1. Li3YAs2, (10-10) film, about 11 Å thick (on the ordered crystal's own axes), with In for the outermost Li: optB86b-vdW DOS within ~0.2 eV of EF 0.278 states/eV per atom
2. PbO2 [Pnnm], (010) surface, 12.5 Å film: MACE-MPA-0 (machine-learned potential) (remark: doubtful) surface energy σ 0.69 J/m²
3. Cs2K2CdP2 [R-3m], (11-20) surface, 11.5 Å film: DFT-HSE06 calculated minimum direct energy gap 1.064 eV
4. BaAu2Ga2 [P4/nmm], neutral vacant gallium site (5-fold site), calculated in a cell of 40 atoms: DFT-PBEsol DOS within ~0.4 eV of EF 0.514 states/eV per atom